First-principles data

At the r²SCAN level, Mg₃TeO₆ [Pna2₁, No. 33] shows a total magnetic moment per atom of 0.00 μB/atom.
According to r²SCAN, Al₂SiO₅ [C2/c, No. 15] has a total magnetic moment per atom of 0.00 μB/atom.
At the r²SCAN level, Bi₂HgO₂SeS [Pmm2, No. 25] shows a total magnetic moment per atom of 0.00 μB/atom.
At the r2SCAN+rVV10 level, CsHg [P-1] shows a total magnetic moment per atom of 0.00 μB/atom.
According to r²SCAN, RbHf₆Ti₉C₁₂O₆ [P-31m, No. 162] has a total magnetic moment per atom of 0.00 μB/atom.
According to r²SCAN, La₄Mn₃O₁₂ [Cmce, No. 64] (remark: the magnetic order is undecided) has a total magnetic moment per atom of 0.16 μB/atom.
According to r2SCAN+U, CrMoO3 [R-3] has a total magnetic moment per atom of 0.00 μB/atom.
At the HSE06 level, CdZn₁₉Sn₂₀N₄₀ [P-4, No. 81] shows a total magnetic moment per atom of 0.00 μB/atom.